Task: estimate the PET-OMat-S (machine-learned potential) result for AlNi$_6$Au in P4/mmm.
Answer: volume 11.9 Å³/atom

Task: estimate the GFN1-xTB (tight binding) result for Sn$_2$Ge$_5$Si in P3m1 (ε_[0001] = +2.25%, uniaxial).
Answer: volume 26.2 Å³/atom